Calculated properties

| formula | system | functional | net spin on the atom (in its Voronoi cell) [electrons] |
|---|---|---|---|
| 4H-carborundum | substitutional vanadium impurity at the Si site neighboring a F interstitial defect, 4H polytype, charge -2, spin 1, on the hexagonal site of Si, about Cs symmetry, nucleus: Si with 4 C at 1.81 to 1.91 Å, 3.1 Å from the atom with the most spin, mean of 2 alike | r2SCAN on HSE06 geometries | 0.007 |